Simulation summary

Crystal	Functional	Remark	Result
N diffusion along the Σ5(210)[001] STGB in fcc Cu	RPBE	the same calculation in r2SCAN missed its lab check	activation energy including any defect formation (along [001]) 0.39 eV; activation energy including any defect formation (along [1-20]) 0.63 eV; activation energy in the easiest direction minus the bulk's -0.47 eV; activation energy in the easiest direction minus the bulk's, plus the segregation energy -1.08 eV
Ga diffusion in bulk hcp Ru	PBEsol	the same calculation in r2SCAN missed its lab check	activation energy including any defect formation 4.93 eV
Th diffusion along the Σ9 (221)[1-10] STGB in fcc Ir	RPBE	the same calculation in r2SCAN missed its lab check	activation energy including any defect formation (along [1-10]) 3.03 eV; activation energy including any defect formation (along [11-4]) 4.15 eV; activation energy in the easiest direction minus the bulk's 0.17 eV; activation energy in the easiest direction minus the bulk's, plus the segregation energy -2.93 eV
Cl diffusion in bulk Rh	RPBE+D4	the same calculation in r2SCAN missed its lab check	activation energy including any defect formation 3.85 eV